First-principles data

1. rhombohedral AgAuGa2Sc4 (R-3m): DFT-r2SCAN absorptive part of the interband relative permittivity at 0.5 eV 60, absorptive part of the interband relative permittivity at 0.75 eV 19, absorptive part of the interband relative permittivity at 1 eV 18, absorptive part of the interband relative permittivity at 1.25 eV 17, absorptive part of the interband relative permittivity at 1.5 eV 15, absorptive part of the interband relative permittivity at 2 eV 14
2. hexagonal Cu2In3La3Pd (P-62m): DFT-r2SCAN absorptive part of the interband relative permittivity at 3 eV 11, absorptive part of the interband relative permittivity at 5 eV 6.4
3. Cr4AuGaC2 (P-6m2): DFT-r2SCAN absorptive part of the interband relative permittivity at 0.5 eV 48, absorptive part of the interband relative permittivity at 0.75 eV 40, absorptive part of the interband relative permittivity at 1 eV 44, absorptive part of the interband relative permittivity at 1.25 eV 45, absorptive part of the interband relative permittivity at 1.5 eV 34, absorptive part of the interband relative permittivity at 2 eV 19
4. BaRu2Al9 (P6/mmm): DFT-r2SCAN absorptive part of the interband relative permittivity at 3 eV 16, absorptive part of the interband relative permittivity at 5 eV 7.9
5. rhombohedral CSbV2 (R-3m): DFT-r2SCAN absorptive part of the interband relative permittivity at 3 eV 12, absorptive part of the interband relative permittivity at 5 eV 14
6. orthorhombic InPt2Sr2 (Immm): DFT-r2SCAN absorptive part of the interband relative permittivity at 3 eV 8.8, absorptive part of the interband relative permittivity at 5 eV 5.1
7. trigonal Co2Ge2MgY (P-3m1): DFT-r2SCAN absorptive part of the interband relative permittivity at 0.5 eV 54, absorptive part of the interband relative permittivity at 0.75 eV 22, absorptive part of the interband relative permittivity at 1 eV 19, absorptive part of the interband relative permittivity at 1.25 eV 20, absorptive part of the interband relative permittivity at 1.5 eV 16, absorptive part of the interband relative permittivity at 2 eV 12
8. alpha-MoSi2 (I4/mmm): DFT-r2SCAN absorptive part of the interband relative permittivity at 3 eV 24, absorptive part of the interband relative permittivity at 5 eV 20
9. rhombohedral BaCu2Li2P2 (R-3m): DFT-r2SCAN absorptive part of the interband relative permittivity at 3 eV 8.4, absorptive part of the interband relative permittivity at 5 eV 8.4
10. tetragonal Ga2GeNb5 (I4/mcm): DFT-r2SCAN absorptive part of the interband relative permittivity at 3 eV 18, absorptive part of the interband relative permittivity at 5 eV 10
11. orthorhombic Ba2Ge4Pd5 (Fmmm): DFT-r2SCAN absorptive part of the interband relative permittivity at 3 eV 6.8, absorptive part of the interband relative permittivity at 5 eV 6.4
12. Pd4Ga3Si (R3): DFT-r2SCAN absorptive part of the interband relative permittivity at 3 eV 15, absorptive part of the interband relative permittivity at 5 eV 7.0
13. tetragonal Cu4RuZr5 (P4/mmm): DFT-r2SCAN absorptive part of the interband relative permittivity at 0.5 eV 78, absorptive part of the interband relative permittivity at 0.75 eV 65, absorptive part of the interband relative permittivity at 1 eV 35, absorptive part of the interband relative permittivity at 1.25 eV 24, absorptive part of the interband relative permittivity at 1.5 eV 21, absorptive part of the interband relative permittivity at 2 eV 17
14. tetragonal AlHfNi6 (P4/mmm): DFT-r2SCAN absorptive part of the interband relative permittivity at 0.5 eV 22, absorptive part of the interband relative permittivity at 0.75 eV 32, absorptive part of the interband relative permittivity at 1 eV 38, absorptive part of the interband relative permittivity at 1.25 eV 43, absorptive part of the interband relative permittivity at 1.5 eV 45, absorptive part of the interband relative permittivity at 2 eV 34
15. monoclinic AuGa2Zn8 (C2/m): DFT-r2SCAN absorptive part of the interband relative permittivity at 0.5 eV 155, absorptive part of the interband relative permittivity at 0.75 eV 117, absorptive part of the interband relative permittivity at 1 eV 73, absorptive part of the interband relative permittivity at 1.25 eV 56, absorptive part of the interband relative permittivity at 1.5 eV 40, absorptive part of the interband relative permittivity at 2 eV 30
16. tetragonal Ag4PdSc5 (P4/mmm): DFT-r2SCAN absorptive part of the interband relative permittivity at 0.5 eV 53, absorptive part of the interband relative permittivity at 0.75 eV 18, absorptive part of the interband relative permittivity at 1 eV 8.6, absorptive part of the interband relative permittivity at 1.25 eV 6.3, absorptive part of the interband relative permittivity at 1.5 eV 6.4, absorptive part of the interband relative permittivity at 2 eV 5.8
17. rhombohedral Au3InPd3 (R-3m): DFT-r2SCAN absorptive part of the interband relative permittivity at 3 eV 9.5, absorptive part of the interband relative permittivity at 5 eV 5.4
18. SrLaIn2 (Pmmm): DFT-r2SCAN absorptive part of the interband relative permittivity at 0.5 eV 37, absorptive part of the interband relative permittivity at 0.75 eV 46, absorptive part of the interband relative permittivity at 1 eV 38, absorptive part of the interband relative permittivity at 1.25 eV 29, absorptive part of the interband relative permittivity at 1.5 eV 22, absorptive part of the interband relative permittivity at 2 eV 18
19. trigonal CN2Zr3 (P-3m1): DFT-r2SCAN absorptive part of the interband relative permittivity at 3 eV 2.7, absorptive part of the interband relative permittivity at 5 eV 8.1
20. orthorhombic Nb2Ru3Zr (Cmmm): DFT-r2SCAN absorptive part of the interband relative permittivity at 0.5 eV 69, absorptive part of the interband relative permittivity at 0.75 eV 48, absorptive part of the interband relative permittivity at 1 eV 35, absorptive part of the interband relative permittivity at 1.25 eV 24, absorptive part of the interband relative permittivity at 1.5 eV 22, absorptive part of the interband relative permittivity at 2 eV 26
21. cubic MnMoNbW (F-43m): DFT-r2SCAN absorptive part of the interband relative permittivity at 3 eV 27, absorptive part of the interband relative permittivity at 5 eV 18
22. rhombohedral La3Ru2 (R-3c): DFT-r2SCAN absorptive part of the interband relative permittivity at 3 eV 19, absorptive part of the interband relative permittivity at 5 eV 7.1
23. hexagonal InRhSc (P-62m): DFT-r2SCAN absorptive part of the interband relative permittivity at 3 eV 15, absorptive part of the interband relative permittivity at 5 eV 7.4
24. tetragonal PtRu4Sc5 (P4/mmm): DFT-r2SCAN absorptive part of the interband relative permittivity at 0.5 eV 55, absorptive part of the interband relative permittivity at 0.75 eV 23, absorptive part of the interband relative permittivity at 1 eV 15, absorptive part of the interband relative permittivity at 1.25 eV 10, absorptive part of the interband relative permittivity at 1.5 eV 9.2, absorptive part of the interband relative permittivity at 2 eV 11
25. hexagonal In3Pd2PtZr3 (P-62m): DFT-r2SCAN absorptive part of the interband relative permittivity at 3 eV 16, absorptive part of the interband relative permittivity at 5 eV 11
26. Ca4CuZn (P4/mmm): DFT-r2SCAN absorptive part of the interband relative permittivity at 3 eV 3.7, absorptive part of the interband relative permittivity at 5 eV 3.4
27. La2CoGa10 (I4/mmm): DFT-r2SCAN absorptive part of the interband relative permittivity at 0.5 eV 89, absorptive part of the interband relative permittivity at 0.75 eV 45, absorptive part of the interband relative permittivity at 1 eV 32, absorptive part of the interband relative permittivity at 1.25 eV 29, absorptive part of the interband relative permittivity at 1.5 eV 35, absorptive part of the interband relative permittivity at 2 eV 31
28. orthorhombic CuPt3Sr4 (Pmm2): DFT-r2SCAN absorptive part of the interband relative permittivity at 3 eV 9.2, absorptive part of the interband relative permittivity at 5 eV 5.2
29. monoclinic Ga3InMg3 (C2/m): DFT-r2SCAN absorptive part of the interband relative permittivity at 3 eV 14, absorptive part of the interband relative permittivity at 5 eV 2.6
30. tetragonal AlCrMn2 (P4/mmm): DFT-r2SCAN absorptive part of the interband relative permittivity at 3 eV 16, absorptive part of the interband relative permittivity at 5 eV 9.5
31. Ge5SeS4 (C2/m): DFT-r2SCAN absorptive part of the interband relative permittivity at 3 eV 19, absorptive part of the interband relative permittivity at 5 eV 5.4
32. cubic CuGaMgNi (F-43m): DFT-r2SCAN absorptive part of the interband relative permittivity at 0.5 eV 29, absorptive part of the interband relative permittivity at 0.75 eV 8.1, absorptive part of the interband relative permittivity at 1 eV 4.2, absorptive part of the interband relative permittivity at 1.25 eV 2.7, absorptive part of the interband relative permittivity at 1.5 eV 4.2, absorptive part of the interband relative permittivity at 2 eV 6.4